Simulation summary

Compound, Space group, Functional, Remark, ΔH_mix relative to Cu₃N (Pm3̄m) and Na₃N (Pm3̄m) [meV per atom]
Na₂CuN, P4/mmm, vdW-DF3-opt2, doubtful: it includes the strain energy of another functional's geometry, -209.5